DFT results

| compound | symmetry | method | magnetic moment per atom [μ_B/atom] |
|---|---|---|---|
| CsK2Ag3Bi2 | R-3m, #166 | DFT (PBE) | 0.00 |
| CaNi3B2 | P6222, #180 | DFT (PBE) | 0.00 |
| Ba4Fe3TiO12 | Im-3, #204 | r2SCAN meta-GGA | 0.60 |
| MgNb2Co3Sb3 | P3m1, #156 | DFT (PBE) | 0.00 |